Computed values

compound, system, theory, remark, initial-state O 1s binding-energy shift (relative to its element's mean in the defect-free film) [eV], initial-state O 1s binding-energy shift (relative to the same atom without the defect) [eV]
amorphous In-Ga-Zn-O (In:Ga:Zn = 4:1:1), "O atom (bonded to 3 In and 1 Zn; 2.37 Å from the defect) at an O vacancy holding two H (charge 0; as two H on metals; the missing O was bonded to 3 In; nearest metals In at 2.1 Å, In at 2.2 Å, In at 2.2 Å, In at 3.0 Å and In at 3.4 Å)", r2SCAN meta-GGA, not checked against measurements; a learned potential made the glass; with the core hole its sign may differ, 0.04, -0.12